VTi2ZrN4 (#10); PET-OMat-S (machine-learned potential); incompressibility 252 GPa